First-principles data

When N (#63) (4.5 GPa) is calculated with HSE06+D3, the mean electron mass is 1.43 m_e.